DFT results

N on the O site next to N on the O site in bixbyite indium sesquioxide (Ia-3, cubic) (charge +3, spin 1/2, about C1 symmetry, nucleus: In with 5 O at 2.08 to 2.17 Å, 2.75 Å from the atom with the most spin) was studied in PBEsol on HSE06 geometries (remark: the isotropic part lacks core polarization), where its isotropic part of the ¹¹⁵In hyperfine interaction equals 56.3 MHz and its ¹¹⁵In dipolar hyperfine coupling T (A∥ = A_iso + 2T) equals 3.80 MHz.